First-principles data

| Formula | Symmetry | System | Theory | Remark | Result |
|---|---|---|---|---|---|
| otherwise H-terminated 1 ML Ge on Si(001)-(2×1) | - | reaction SiHCl* → Si* + HCl(g) (elimination from an adsorbed fragment; the group's Cl leaves with one of its own H atoms) bridging neighbouring atoms of two dimers in one row (Ge and Ge), surface cell area 2.36 nm² | transition-state theory on RPBE//r2SCAN+rVV10 | not checked against measurements | log10 of the rate constant of crossing the barrier in s⁻¹ (400 °C) -3.3; log10 of the rate constant of crossing the barrier in s⁻¹ (600 °C) 0.7; log10 of the rate constant of crossing the barrier in s⁻¹ (800 °C) 3.2; log10 of the rate constant of crossing the barrier in s⁻¹ (1000 °C) 4.9 |
| reaction Mo(N(CH3)2)3* → Mo(N(CH3)2)2* + N(CH3)2* on Si-terminated tetragonal MoSi2(112) | - | - | harmonic transition-state theory on RPBE//rev-vdW-DF2 | the surface itself rearranges; the barrier may be too low, as DFT didn't follow the whole path | log10 of the forward rate constant in s⁻¹ (200 °C) 7.7; log10 of the forward rate constant in s⁻¹ (300 °C) 8.7; log10 of the forward rate constant in s⁻¹ (400 °C) 9.4; log10 of the backward rate constant in s⁻¹ (300 °C, per site at unit coverages) -6.1 |
| CH3NCCH2 adsorbed on Si-terminated IrSi(011) (axes b < a < c) | - | - | detailed balance with unit sticking on optB88-vdW//rev-vdW-DF2 | the same calculation in rev-vdW-DF2 missed its lab check on binding energies | log10 of the desorption rate constant in s⁻¹ (200 °C) -6.6; log10 of the desorption rate constant in s⁻¹ (300 °C) -2.2; log10 of the desorption rate constant in s⁻¹ (400 °C) 0.9 |
| Br⁻ production by DEA to gas-phase BiBr2 with BiBr as the neutral fragment | - | - | r2SCAN-D4//ωB97X-D3(BJ) | not checked against measurements | thermochemical threshold energy at 0 K -0.97 eV |
| cubic iridium (Ir) | Fm-3m | lithium on an iridium site at a coherent twin boundary (CTB) on (111) | r2SCAN | this method missed its lab check | change in the fault energy per 1% of sites (estimated for a dilute random solution) -10.5 mJ/m² |
| CH4 adsorbate on a clean amorphous InGaZnO4 substrate | - | molecularly adsorbed at 0.86 per nm² | r2SCAN+rVV10 | not checked against measurements; one small patch, and a learned potential made the glass | adsorption energy (negative if bound) -0.41 eV |
| bare Mo(110) versus amorphous Si3N4 with 4.3 NH2 and 4.3 NH per nm² | - | initial uptake of tricarbonyl(cycloheptatriene)molybdenum after the inhibitor bis(dimethylamino)dimethylsilane (100 Pa; a full layer wherever it stays), precursor at 10 Pa | transition-state theory on rev-vdW-DF2//r2SCAN+rVV10 (no better than guessing on published processes) | this method missed its lab check on sticking probabilities; first steps on ideal surfaces, not a film's selectivity; one patch of a glass that a learned potential made; the slab has a lower form; this approach missed its lab check on selectivity; uptake on Mo(110) is rough | log10 of the uptake rate on Mo(110) over that on Si3N4 (150 °C) 1.5; log10 of the uptake rate on Mo(110) over that on Si3N4 (250 °C) 0.8; log10 of the uptake rate on Mo(110) over that on Si3N4 (350 °C) 0.5 |
| a-SiO2 with an OH site density of 4.1 sites/nm² | - | reaction O-[C3H9Si]* + Si2Cl6 → O-Si(SiCl3)Cl2* + [C3H9Si]Cl at a full inhibitor layer of (dimethylamino)trimethylsilane (bound by SiMe3(NMe2) + H* → SiC3H9* + C2H7N; 2.8 per nm²), less one molecule per cell,, lateral cell area 1.45 nm², under 10 Pa of gas | transition-state theory on rev-vdW-DF2//r2SCAN+rVV10 | not checked against measurements; a higher saddle may lie on the way; one patch of a glass that a learned potential made; the slab has a lower form; with estimated vibrations | log10 of the rate constant of the reaction from the adsorbed state in s⁻¹ (400 °C) -6.0 |
| clean RuAl(110) with adsorbed CH4 | - | molecularly adsorbed at 1.00 per nm² | r2SCAN+rVV10 | this method missed its lab check | adsorption energy (negative if bound) -0.26 eV |
| orthorhombic nickel monosilicide (NiSi) | Pnma | suspended 0.57 nm diameter [001]-oriented nanowire, longitudinal transport at 300 K, one 12-atom Ni6Si6 unit per period | r2SCAN | not checked against measurements; partly reconstructed from the ideal cut; magnetic here, unlike the bulk, perhaps spuriously; functionals differ widely on its moments; its moments gain little, and may vanish with more k-points | ballistic conductance (Fermi level shifted by -0.2 eV) 1.49 G₀; ballistic conductance (Fermi level shifted by -0.1 eV) 1.44 G₀; ballistic conductance (Fermi level shifted by +0.1 eV) 0.965 G₀; ballistic conductance (Fermi level shifted by +0.2 eV) 0.772 G₀ |
| the gas-phase addition OsO4 + H2 → OsH(O)3(OH) | - | - | ωB97X-D3(BJ) | a species has a lower, rearranged form | Hirshfeld charge on the Os in the product 0.83 e |
| MgO | Fm-3m | Co on Mg's site, charge +1, no free-carrier scattering, 1e20 defects/cm³, 300 K, relaxation-time approximation | PBEsol (partly with r2SCAN force constants) + T-matrix and Boltzmann transport | the same calculation in r2SCAN missed its lab check on dopants that give free carriers; the defect's scattering is probably a little low | phonon frequency (below which 50% of the heat is carried) 6.0 THz; phonon mean free path (below which 50% of the heat is carried) 31 nm |
| gaseous Mo(O)EtCl⁻ | - | rearranged, anion of: chloro(ethyl)oxomolybdenum | ωB97M-V//ωB97X-D3(BJ) | - | ground-state spin multiplicity 2 |
| reaction Rh(EtCp)(chd)* → Rh(cyclo[CH2CHCHCHCHCH])(EtCp)* + H* on Rh(211) | - | chd: 1,3-cyclohexadiene | RPBE//rev-vdW-DF2 | this method puts whole depositions too far uphill; a bond is so stretched that an adsorbate may be little more than its pieces | reaction energy (each species adsorbed separately) -1.75 eV |
| Ru(PF3)3⁻(g) → Ru(PF3)2(g) + PF3⁻(g) | - | - | ωB97M-V//ωB97X-D3(BJ) | not checked against measurements; a ground state's spin is unsure | dissociation energy at 0 K 4.44 eV |
| adsorbed Al6 cluster on fully H-capped 4H-SiC(0001) (one Si–H bond per top-layer Si) | - | most stable structure located, not reacted with the substrate | PBEsol | the same calculation in r2SCAN+rVV10 missed its lab check; a larger cell may hold a lower, longer shape | binding energy per atom against isolated adatoms (positive if bound) 1.74 eV; energy per atom relative to the bulk metal 1.51 eV; binding energy per atom against free atoms (positive if bound) 2.30 eV; energy to split into adsorbed clusters of 4 and 2 atoms 3.81 eV; energy to split into adsorbed clusters of 3 and 3 atoms 4.41 eV |